Crystal  Symmetry  Functional  Unit cell dimension a [Å]  Unit-cell edge length b [Å]  c [Å]
YSO  Cmce  DFT (r2SCAN)  12.41  5.668  5.659